First-principles data

RuNiAl (Cmcm) by MACE-MPA-0 (machine-learned potential) -> G_Hill 57.99 GPa, Young's modulus E in the Hill approximation 156.9 GPa, ν (Hill average) 0.353, longitudinal sound speed in the polycrystalline material 5.649 km s⁻¹, polycrystalline shear wave velocity 2.692 km s⁻¹, Debye temperature (elastic) 384.2 K
PtNi7 (P-6m2) by EAM (force field) -> G_Hill 72.75 GPa, Young's modulus E in the Hill approximation 193.1 GPa, C11 314.9 GPa, C12 163.8 GPa, C13 110.1 GPa, C33 288.9 GPa
SnGe12Pb3 (Pm) by PET-OMat-S (machine-learned potential) -> G_Hill 26.68 GPa, Young's modulus E in the Hill approximation 67.34 GPa, ν (Hill average) 0.262, longitudinal sound speed in the polycrystalline material 3.728 km s⁻¹, polycrystalline shear wave velocity 2.116 km s⁻¹, Debye temperature (elastic) 230.5 K
Al3N2As (I-4m2) by PET-OMAD-S (machine-learned potential) -> G_Hill 53.49 GPa, Young's modulus E in the Hill approximation 141.9 GPa, C11 178.7 GPa, C12 111.5 GPa, C13 116.5 GPa, C33 177.5 GPa
Pd12Ta (Im-3) by EAM (force field) -> G_Hill 39.99 GPa, Young's modulus E in the Hill approximation 111.6 GPa, C11 263.6 GPa, C12 133.6 GPa, C44 28.57 GPa, ν (Hill average) 0.395
Sn3Ca (Pm-3m) by MACE-MPA-0 (machine-learned potential) -> G_Hill 17.77 GPa, Young's modulus E in the Hill approximation 46.73 GPa, C11 58.91 GPa, C12 33.57 GPa, C44 22.30 GPa, ν (Hill average) 0.315
NiCu6Al (P4/mmm) by EAM (force field) -> G_Hill 29.01 GPa, Young's modulus E in the Hill approximation 78.90 GPa, C11 112.6 GPa, C12 86.28 GPa, C13 84.12 GPa, C33 111.7 GPa
Hg2BeTe3 (I4/mmm) by MACE-MPA-0 (machine-learned potential) -> G_Hill 11.15 GPa, Young's modulus E in the Hill approximation 29.90 GPa, C11 58.47 GPa, C12 25.91 GPa, C13 21.32 GPa, C33 37.03 GPa
Li4WO5 (I4) by PBEsol -> G_Hill 61.00 GPa, Young's modulus E in the Hill approximation 143.3 GPa, C11 116.3 GPa, C12 31.78 GPa, C13 57.67 GPa, C33 150.2 GPa
Au8Pd3 (C2/m) by SevenNet-0 (machine-learned potential) -> G_Hill 21.42 GPa, Young's modulus E in the Hill approximation 61.20 GPa, ν (Hill average) 0.429, longitudinal sound speed in the polycrystalline material 3.227 km s⁻¹, polycrystalline shear wave velocity 1.141 km s⁻¹, Debye temperature (elastic) 149.0 K
K2PbSnGeS4 (Cm) by PET-MAD-S 1.6 (machine-learned potential) -> G_Hill 11.24 GPa, Young's modulus E in the Hill approximation 29.46 GPa, ν (Hill average) 0.310, longitudinal sound speed in the polycrystalline material 3.153 km s⁻¹, polycrystalline shear wave velocity 1.654 km s⁻¹, Debye temperature (elastic) 183.2 K
CdGeCl6 (R-3), on the lattice of CdSnCl6 by SevenNet-0+D3(BJ) (machine-learned potential) -> G_Hill 9.78 GPa, Young's modulus E in the Hill approximation 25.00 GPa, C11 30.03 GPa, C12 9.75 GPa, C13 12.06 GPa, C33 44.86 GPa